First-principles data

- Al2GaCu5 [I4/mmm]: r²SCAN unit-cell parameter a 4.191 angstrom, unit cell dimension c 11.38 angstrom, density ρ 7.335 g/cm^3, ⟨dNN⟩ 2.514 angstrom, shortest interatomic distance 2.508 angstrom
- SnGe3Si2N8 [R-3m]: r²SCAN unit-cell parameter a 5.789 angstrom, unit cell dimension c 14.29 angstrom
- Al6RhBa [P4/mmm], Tl_Al center (next to 5 Al), substituted fraction x = 1/24: r²SCAN unit-cell parameter a 4.377 angstrom, unit cell dimension c 8.648 angstrom, average nearest-neighbor distance at the 5-coordinate dopant site 2.825 angstrom, lattice volume change on a per-atom basis 1.170 %
- AuPt2Te3 [P-3m1], Se_Te center, substituted fraction x = 1/18: r²SCAN unit-cell parameter a 7.896 angstrom, unit cell dimension c 5.256 angstrom, average nearest-neighbor distance at the 4-coordinate dopant site 2.743 angstrom, lattice volume change on a per-atom basis -0.450 %
- MgSrSi [Pnma], Sc_Sr center, substituted fraction x = 1/16: r²SCAN unit-cell parameter a 7.740 angstrom, lattice constant b 4.564 angstrom, unit cell dimension c 8.497 angstrom, average nearest-neighbor distance at the 16-coordinate dopant site 3.501 angstrom, lattice volume change on a per-atom basis -1.417 %
- D03 triiron aluminide, Pb_Al center, x_Pb = 25%: r²SCAN unit-cell parameter a 5.886 angstrom, average nearest-neighbor distance at the 8-coordinate dopant site 2.642 angstrom, lattice volume change on a per-atom basis 5.175 %
- Al4CuAg3La2 [C222], Sr_La center, substituted fraction x = 1/6: r²SCAN unit-cell parameter a 6.260 angstrom, lattice constant b 6.273 angstrom, unit cell dimension c 10.62 angstrom, average nearest-neighbor distance at the 16-coordinate dopant site 3.448 angstrom, lattice volume change on a per-atom basis 0.414 %
- Ag2ZnGeSe4 [I-4], Sn substituting for Ge, 1 in 5: r²SCAN unit-cell parameter a 6.018 angstrom, unit cell dimension c 11.10 angstrom, average nearest-neighbor distance at the 4-coordinate dopant site 2.553 angstrom, lattice volume change on a per-atom basis 1.222 %